Calculated properties

Formula	Space group	System	Functional	Remark	Result
CdHg3Tl4Cl4	I-42m	-	r²SCAN+SOC	-	N(E) within ~0.4 eV of E_F 0.082 states/eV per atom
Hg6S2SeTe3	P3m1	-	PBEsol	-	single-crystal elastic constant C44 11.73 GPa; isotropic Poisson ratio (VRH) 0.368; polycrystalline longitudinal sound velocity 2.873 km s⁻¹; shear sound speed (polycrystalline) 1.315 km s⁻¹; Debye characteristic temperature from elastic data 141.4 K
Tl2SnZn2Te4	C2/m	-	PET-MAD-S 1.6 (machine-learned potential)	without LO-TO splitting	highest-frequency Γ mode without LO–TO splitting 179 cm⁻¹
CoRu2	P6_3/mmc	-	r2SCAN	doubtful	E_form 0.27 eV atom⁻¹
KCs3Se2	P-4m2	-	PBEsol	-	Debye characteristic temperature from elastic data 113.8 K
Sc2HgSe2Te2	C2	-1.5% (001) biaxial strain	PBEsol	-	computed direct band gap 1.257 eV
BTaO4	F-43m	-	vdW-DF3-opt1	-	lowest Γ-point phonon frequency excluding acoustic modes (imaginary reported as negative) -50.90 cm⁻¹
Au2CaBaAsP	C2/m	-	HSE06	-	V/N 24.0 Å³ per atom
Sc4Sb2AsTe	Cmmm	using the Sc4Bi2AsTe cell parameters	PBEsol	-	lowest Γ-point phonon frequency excluding acoustic modes (imaginary reported as negative) 71.92 cm⁻¹
Zr2PdSi2	P4/mbm	-	PBEsol	-	N(E) within ~0.2 eV of E_F 0.408 states/eV per atom; Voigt–Reuss–Hill shear modulus 95.11 GPa; modulus of elasticity (Hill average) 239.1 GPa; single-crystal elastic constant C11 265.8 GPa; single-crystal elastic constant C12 103.5 GPa; single-crystal elastic constant C13 123.3 GPa
AlGa3Sc2N6	Cmmm	-	PBEsol	-	electron effective mass 0.26 m₀
Heusler GaCo2Hf	-	under uniaxial strain of -3% in the [111] direction	PBEsol+DMFT	-	maximum dynamically screened moment of a d shell in the paramagnetic state 0.384 μB; largest instantaneous d-shell magnetic moment 1.427 μB; mass enhancement m*/m 1.747
GaCuY2	Fm-3m	-	r2SCAN	-	V/N 22.0 Å³ per atom
WVZr2	R-3m	-	optB86b-vdW	doubtful: it includes the strain energy of another functional's geometry	E_form 0.18 eV atom⁻¹
AgZnSn	P63mc	-	PET-MAD-S 1.6 (machine-learned potential)	-	E_form 0.14 eV atom⁻¹
Ni2MoZrGe4	P4mm	-	LDA	doubtful: it includes the strain energy of another functional's geometry	E_form -0.43 eV atom⁻¹
H5NCl2	Imm2	under 4 GPa pressure	rVV10	-	lowest Γ-point phonon frequency excluding acoustic modes (imaginary reported as negative) 123.8 cm⁻¹
AuLiBa2As2	P-6m2	+2% (10-10) biaxial strain	HISS+SOC	-	V/N 27.8 Å³ per atom
Zn5Hg2S5Te2	R3m	-	r2SCAN	-	lowest Γ-point phonon frequency excluding acoustic modes (imaginary reported as negative) 20.37 cm⁻¹
Mg6InAl	P4/mmm	-	r2SCAN	-	V/N 21.5 Å³ per atom
SnGe4O9	C2	-	HSE06	-	computed direct band gap 4.790 eV; hole conductivity effective mass (directional harmonic mean) 2.833 m₀
AgAuZr2	Pmm2	using the Zr2AuZn cell parameters	HSE12s+SOC	-	N(E) within ~0.2 eV of E_F 0.878 states/eV per atom; ⟨v_F⟩ 3.565 10⁵ m/s
ZnCuRhHf	I-4m2	-	PBEsol	-	K_0 170 GPa
SnCdCu2S2Se2	C2	-	r²SCAN-L	-	E_form -0.46 eV atom⁻¹